Simulation summary

| formula | space group | case | theory | surface energy [J/m²] |
|---|---|---|---|---|
| InNb₆Sb | Pm3̄ | (111)-oriented surface | r²SCAN | 2.0 |
| MgNi2O4 | Fd-3m | (100) surface | r²SCAN | 1.1 |
| AlMoP | P4/nmm | (001)-oriented surface | r²SCAN | 1.1 |
| Ir₃ScB | Pm3̄m | (221)-oriented surface | r2SCAN+rVV10 | 2.6 |